OsCuC5N6O (space group I4mm) was studied in PET-OMat-S (machine-learned potential), where its elastic tensor component C$_{44}$ equals 3.79 GPa and its VRH Poisson's ratio equals 0.329.